At the scalar-relativistic r2SCAN level, a free pair of neutral helium and manganese atoms (for the lowest-energy unrestricted determinant found) shows a mean-square total spin ⟨S²⟩ at a distance of 0.25 Å of 3.75, a mean-square total spin ⟨S²⟩ at a distance of 0.3 Å of 3.75, a mean-square total spin ⟨S²⟩ at a distance of 0.35 Å of 1.44, a mean-square total spin ⟨S²⟩ at a distance of 0.4 Å of 1.30, a mean-square total spin ⟨S²⟩ at a distance of 0.45 Å of 1.14 and a mean-square total spin ⟨S²⟩ at a distance of 0.5 Å of 1.01.
According to scalar-relativistic r2SCAN, a free pair of neutral magnesium and cesium atoms (for the lowest-energy unrestricted determinant found) has a mean-square total spin ⟨S²⟩ at a distance of 3 Å of 0.77, a mean-square total spin ⟨S²⟩ at a distance of 3.25 Å of 0.76, a mean-square total spin ⟨S²⟩ at a distance of 3.5 Å of 0.76 and a mean-square total spin ⟨S²⟩ at a distance of 3.75 Å of 0.76.
At the scalar-relativistic r2SCAN level, a free pair of neutral argon and krypton atoms (for the lowest-energy unrestricted determinant found) shows a mean-square total spin ⟨S²⟩ at a distance of 1.8 Å of 0.00, a mean-square total spin ⟨S²⟩ at a distance of 2 Å of 0.00, a mean-square total spin ⟨S²⟩ at a distance of 2.2 Å of 0.00, a mean-square total spin ⟨S²⟩ at a distance of 2.4 Å of 0.00, a mean-square total spin ⟨S²⟩ at a distance of 2.6 Å of 0.00 and a mean-square total spin ⟨S²⟩ at a distance of 2.8 Å of 0.00.
At the scalar-relativistic r2SCAN level, a free pair of neutral manganese and copper atoms (for the lowest-energy unrestricted determinant found) shows a mean-square total spin ⟨S²⟩ at a distance of 1.2 Å of 6.01, a mean-square total spin ⟨S²⟩ at a distance of 1.3 Å of 6.02, a mean-square total spin ⟨S²⟩ at a distance of 1.4 Å of 12.02, a mean-square total spin ⟨S²⟩ at a distance of 1.5 Å of 12.03, a mean-square total spin ⟨S²⟩ at a distance of 1.6 Å of 12.03 and a mean-square total spin ⟨S²⟩ at a distance of 1.8 Å of 12.04.
According to scalar-relativistic r2SCAN, a free pair of neutral chromium and yttrium atoms (for the lowest-energy unrestricted determinant found) has a mean-square total spin ⟨S²⟩ at a distance of 1.2 Å of 0.75, a mean-square total spin ⟨S²⟩ at a distance of 1.3 Å of 0.75, a mean-square total spin ⟨S²⟩ at a distance of 1.4 Å of 0.76, a mean-square total spin ⟨S²⟩ at a distance of 1.5 Å of 0.76, a mean-square total spin ⟨S²⟩ at a distance of 1.6 Å of 3.79 and a mean-square total spin ⟨S²⟩ at a distance of 1.8 Å of 3.92.
At the scalar-relativistic r2SCAN level, a free pair of neutral sodium and potassium atoms (for the lowest-energy unrestricted determinant found) shows a mean-square total spin ⟨S²⟩ at a distance of 0.4 Å of 2.00, a mean-square total spin ⟨S²⟩ at a distance of 0.45 Å of 2.23, a mean-square total spin ⟨S²⟩ at a distance of 0.5 Å of 2.01, a mean-square total spin ⟨S²⟩ at a distance of 0.6 Å of 2.00, a mean-square total spin ⟨S²⟩ at a distance of 0.7 Å of 2.00 and a mean-square total spin ⟨S²⟩ at a distance of 0.8 Å of 0.00.
At the scalar-relativistic r2SCAN level, a free pair of neutral hydrogen and iridium atoms (for the lowest-energy unrestricted determinant found) shows a mean-square total spin ⟨S²⟩ at a distance of 0.7 Å of 1.00, a mean-square total spin ⟨S²⟩ at a distance of 0.8 Å of 1.00, a mean-square total spin ⟨S²⟩ at a distance of 0.9 Å of 2.00, a mean-square total spin ⟨S²⟩ at a distance of 1 Å of 2.00, a mean-square total spin ⟨S²⟩ at a distance of 1.1 Å of 2.00 and a mean-square total spin ⟨S²⟩ at a distance of 1.2 Å of 2.00.
At the scalar-relativistic r2SCAN level, an isolated pair of neutral Na and Xe atoms (lowest electronic state found, spin-unrestricted) shows a mean-square total spin ⟨S²⟩ at a distance of 0.6 Å of 0.99, a mean-square total spin ⟨S²⟩ at a distance of 0.7 Å of 0.75, a mean-square total spin ⟨S²⟩ at a distance of 0.8 Å of 0.75, a mean-square total spin ⟨S²⟩ at a distance of 0.9 Å of 0.75, a mean-square total spin ⟨S²⟩ at a distance of 1 Å of 0.75 and a mean-square total spin ⟨S²⟩ at a distance of 1.1 Å of 0.75.
At the scalar-relativistic r2SCAN level, an isolated pair of neutral Ti and Ga atoms (lowest electronic state found, spin-unrestricted) shows a mean-square total spin ⟨S²⟩ at a distance of 1.2 Å of 0.78, a mean-square total spin ⟨S²⟩ at a distance of 1.3 Å of 0.79, a mean-square total spin ⟨S²⟩ at a distance of 1.4 Å of 0.80, a mean-square total spin ⟨S²⟩ at a distance of 1.5 Å of 0.81, a mean-square total spin ⟨S²⟩ at a distance of 1.6 Å of 0.77 and a mean-square total spin ⟨S²⟩ at a distance of 1.8 Å of 8.75.
According to scalar-relativistic r2SCAN, a free pair of neutral iron and barium atoms (for the lowest-energy unrestricted determinant found) has a mean-square total spin ⟨S²⟩ at a distance of 0.3 Å of 2.01, a mean-square total spin ⟨S²⟩ at a distance of 0.35 Å of 2.01, a mean-square total spin ⟨S²⟩ at a distance of 0.4 Å of 1.00, a mean-square total spin ⟨S²⟩ at a distance of 0.45 Å of 2.01, a mean-square total spin ⟨S²⟩ at a distance of 0.5 Å of 1.03 and a mean-square total spin ⟨S²⟩ at a distance of 0.6 Å of 2.01.
According to scalar-relativistic r2SCAN, an isolated pair of neutral He and Ne atoms (lowest electronic state found, spin-unrestricted) has a mean-square total spin ⟨S²⟩ at a distance of 0.6 Å of 0.00, a mean-square total spin ⟨S²⟩ at a distance of 0.7 Å of 0.00, a mean-square total spin ⟨S²⟩ at a distance of 0.8 Å of 0.00, a mean-square total spin ⟨S²⟩ at a distance of 0.9 Å of 0.00, a mean-square total spin ⟨S²⟩ at a distance of 1 Å of 0.00 and a mean-square total spin ⟨S²⟩ at a distance of 1.1 Å of 0.00.
According to scalar-relativistic r2SCAN, a free pair of neutral lithium and tellurium atoms (for the lowest-energy unrestricted determinant found) has a mean-square total spin ⟨S²⟩ at a distance of 0.35 Å of 0.75, a mean-square total spin ⟨S²⟩ at a distance of 0.4 Å of 0.75, a mean-square total spin ⟨S²⟩ at a distance of 0.45 Å of 0.75, a mean-square total spin ⟨S²⟩ at a distance of 0.5 Å of 0.75, a mean-square total spin ⟨S²⟩ at a distance of 0.6 Å of 0.76 and a mean-square total spin ⟨S²⟩ at a distance of 0.7 Å of 0.76.